First-principles data

Within r²SCAN+rVV10 with HSE06 band edges, R-3m MgAl2Se4(0001) on F-43m AlAs(110) is found to have a valence band step from AlAs to MgAl2Se4 of 0.20 eV and a conduction band step from AlAs to MgAl2Se4 of 0.18 eV.

Within r²SCAN+rVV10, RuO2(101) with a Pd(001) overlayer is found to have a work of separation W_sep of 2.30 J/m^2, a Wad (capped at 2γ_metal) of 2.30 J/m^2, a contact angle (CA) of 84 deg and a metal–substrate distance of 1.69 angstrom.

a film of Nb3Si(100) on SnTe(100) was studied in r²SCAN+rVV10, where its minimum distance across the interface d_min equals 2.64 angstrom and its interfacial dipole equals -0.37 eV.

Cu(111) on ZrC(001) (rock salt structure) was studied in r²SCAN+rVV10, where its work of separation W_sep equals 2.39 J/m^2, its Wad (capped at 2γ_metal) equals 2.39 J/m^2, its contact angle (CA) equals 73 deg and its metal–substrate distance equals 2.10 angstrom.

Within DFT-r2SCAN, the a-Ti2Y2O7–1L-MoS2 interface (remark: a learned potential made the glass; this method failed its lab check) is found to have a mass density of the insulator of 4.333 g/cm3 and an electronic dielectric constant of the gate insulator of 4.188.

a film of Ta2C(10-10) on BiNbO4(110) was studied in r²SCAN+rVV10 (remark: this method failed a lab check: work of separation), where its work of separation W_sep equals 3.84 J/m^2.

Within r²SCAN+rVV10, a film of Y2C(0001) on Bi2Te3(0001) (remark: this method failed a lab check: work of separation) is found to have a work of separation W_sep of 1.93 J/m^2.

a film of Hf3AlN(001) on Tl(10-11) was studied in r²SCAN+rVV10, where its work of separation W_sep equals 1.78 J/m^2, its minimum distance across the interface d_min equals 2.78 angstrom and its Φ(Hf3AlN) − Φ(Tl) equals 0.39 eV.

Within a dielectric-dependent hybrid+SOC, β-(Al0.125Ga0.875)2O3/β-(In0.125Ga0.875)2O3, pseudomorphic on β-Ga2O3(−201) is found to have a conduction band step from β-(Al0.125Ga0.875)2O3 to β-(In0.125Ga0.875)2O3 of -0.208 eV, a computed bandgap of β-(Al0.125Ga0.875)2O3 of 5.247 eV and a computed bandgap of β-(In0.125Ga0.875)2O3 of 4.871 eV.

a film of IrGa on Si(110) was studied in DFT-r2SCAN, where its γ_int equals -0.20 J/m^2.

Within r²SCAN+rVV10, a film of Mo5Si3(101) on NbAu2(10-10) is found to have a work of separation W_sep of 5.10 J/m^2, a minimum distance across the interface d_min of 2.45 angstrom and a Φ(Mo5Si3) − Φ(NbAu2) of 0.42 eV.

Within DFT-r2SCAN, a film of MoSi2 on Si(111), with interfacial Ir is found to have a γ_int of 1.15 J/m^2.

a film of HoHg(110) on GaGeTe(0001) was studied in r²SCAN+rVV10 (remark: this method failed a lab check: work of separation), where its work of separation W_sep equals 0.77 J/m^2.

Fm-3m Ni(100) on Pnma MoO3(100) was studied in r²SCAN+rVV10, where its minimum distance across the interface d_min equals 1.89 angstrom and its interfacial dipole equals -1.45 eV.

Within DFT-r2SCAN, a film of YGe on ZnO(000-1) is found to have a γ_int of -5.37 J/m^2.

Within r²SCAN+rVV10, Cmc21 Si2N2O(100) on monolayer MoS2 (remark: this method missed its lab check) is found to have a static dielectric constant κ of the film's parent bulk crystal perpendicular to the interface of 5.38 and a bulk high-frequency dielectric constant of the film material along the film normal of 3.03.